Simulation summary

Crystal & Space group & Case & Method & Result \\
\hline
CoNi4 & I4/mmm & - & DFT (PBEsol) & formation energy per atom 0.00 eV per atom \\
Ti2SiGe & Pmmm & - & PET-OMAD-S (machine-learned potential) & volume per atom 14.8 Å³ per atom \\
BaCuSO & Pmmm & [001] axis strained uniaxially by -1.5% & r2SCAN meta-GGA & density of states within about 0.2 eV of the Fermi energy 0.342 states/eV per atom; Fermi velocity averaged over the Fermi surface 4.903 10⁵ m/s \\
La2Rh2SiGeN2 & Imma & - & MACE-MPA-0 (machine-learned potential) & volume per atom 17.0 Å³ per atom \\